| Crystal | System | Method | Remark | ¹⁷O C_Q [MHz] |
|---|---|---|---|---|
| amorphous InGaZnO4 of low density (5.53 g/cm³) | O atom (bonded to 1 In and 2 Ga; 2.57 Å from the defect) at an O vacancy holding one H (charge -1; as H on metal; the missing O was bonded to 1 In, 2 Ga and 1 Zn; nearest metals Ga at 1.8 Å, In at 2.5 Å, Ga at 2.5 Å, Zn at 2.7 Å and Zn at 2.9 Å) | HSE06 on r2SCAN geometries | such values missed their lab check; a learned potential made the glass; it may ionize in a larger cell; metals trap two of the electrons, and in HSE06 such forms are almost never as stable as charge +1; includes a lasting rearrangement of the glass | 6.09 |